| formula | system | functional | shortest bond length Ge-Ge [Å] | longest bond length Ge-Ge [Å] | bond length Ge-O (to the adsorbate) [Å] |
|---|---|---|---|---|---|
| bare Ge(100) p(2×2) surface with tilted dimers | surface Ge atom (bonded to 3 Ge, and to O of the adsorbate; 0.7 Å below the adsorbate-free surface's top heavy atom) beside intact adsorbed CF3COOH, at a coverage of 0.78/nm² | r²SCAN+rVV10 | 2.45 | 2.46 | 1.89 |